According to r2SCAN+rVV10, the band of the umbrella of CH3 bonded to Si (3 modes per cell) at the reacting site before the step O-SiMe3* + AlMe3 → O-AlMe2* + SiMe4 (earlier: SiMe3(NMe2) binds at O-H and loses NMe2 as HNMe2) on α-cristobalite SiO2(101) with 4.9 single silanols per nm² (1.6 nm² cell) (remark: such values missed their lab check in r2SCAN+rVV10) has a position of the band's lowest-lying mode in the harmonic approximation of 1268 cm-1 and a highest harmonic frequency in the band of 1279 cm-1.
According to HSE06, Mg on Hf's site next to interstitial Cu in monoclinic HfO2 (P21/c) (charge +2, spin 1/2, about C1 symmetry, nucleus: Hf with 7 O at 2.06 to 2.18 Å, 2.17 Å from the atom with the most spin) has a Voronoi atomic spin population ρ of -0.011 electrons, a local p-channel spin population (PAW-sphere projection) of -0.001 electrons and a d contribution to the site's PAW-sphere spin magnetisation of -0.011 electrons.